Simulation summary

compound; symmetry; case; functional; remark; result
rock-salt LiBr; Fm-3m; -; GLLB-SC; -; hole mass (harmonic mean over directions) 0.965 m_e
CaSc2Si2O8; P-3c1; -; DFT (PBE); doubtful; hole mass (harmonic mean over directions) 3.663 m_e
YTaO4; P-4m2; -; DFT (PBEsol); -; hole mass (harmonic mean over directions) 1.334 m_e
LuAlO3; R3c; -; DFT-LDA; doubtful; hole mass (harmonic mean over directions) 0.905 m_e
wurtzite AlP; -; biaxially strained by -2.4% in the (11-20) plane; r2SCAN meta-GGA; -; "hole mass (harmonic mean over directions) 0.501 m_e; energy relative to the unstrained cell 13.70 meV/atom; mean in-plane stress, positive in tension -4.450 GPa"
Cu2BiGaO4; P-3m1; -; r2SCAN meta-GGA; doubtful; hole mass (harmonic mean over directions) 1.954 m_e
YInGa2O6; P-3m1; biaxially strained by -1.5% in the (0001) plane; LAK; -; hole mass (harmonic mean over directions) 2.063 m_e
tetragonal perovskite CaMnO3; -; -; DFT (PBE); doubtful; hole mass (harmonic mean over directions) 2.687 m_e